Calculated properties

Cs2AlCl5 (space group I4mm); HLE16; average electron effective mass: 0.96 m_e
K3LiO2 (space group No. 224); GGA-PBEsol; average electron effective mass: 0.42 m_e
LiHfPtGa (space group No. 216); GGA-PBEsol; E_f: -0.8 eV/atom
SnSi7 (space group No. 25); r²SCAN; Hill-averaged shear modulus GH: 60.78 GPa; Hill Young's modulus EH: 148.0 GPa; isotropic Poisson ratio (VRH): 0.218; Vickers hardness predicted by an empirical model: 9.178 GPa; longitudinal wave speed cL in a polycrystal: 7.467 km s⁻¹